First-principles data

formula  space group  system  functional  remark  result
hexagonal Ir₅Sr  P6/mmm, hexagonal  -  DFT (PBEsol)  -  computed E_gap 0.00 eV
MgAg2In  Fm-3m  -  AM05  -  volume 18.5 Å³/atom
tetragonal BeHg₄Se₅  I4̄, tetragonal  (001) biaxial strain, ε = -2%  vdW-DF2  -  computed E_gap 0.00 eV
orthorhombic OZr₂  Pnnm, orthorhombic  -  SevenNet-0 (machine-learned potential)  doubtful: it relaxed to a cell whose proportions differ from the given one's by over 8%  volume 16.4 Å³/atom
monoclinic ordered In₀.₆₂₅Al₀.₃₇₅As  Cm, monoclinic  -  DFT (LDA)  -  computed minimum direct energy gap 0.178 eV
trigonal Mn₃Se₈V  P3̄m1, trigonal  -  rVV10  -  net magnetic moment μ 0.83 Bohr magnetons per atom
orthorhombic AgO₂  Immm, orthorhombic  constrained to the LiO₂ lattice  DFT (r2SCAN)  -  average distance from each atom to its closest neighbor 1.644 Å; mean distance between the silver site and the 8 closest atoms 2.146 Å
monoclinic Al₃As₃Ga₂Sb₂  Cm, monoclinic  (001) biaxial strain, ε = +1%  hybrid DFT (HSE06)  -  longest center-to-vertex distance in the Ga coordination polyhedron 2.637 Å; lattice strain perpendicular to the (001) planes -0.731 %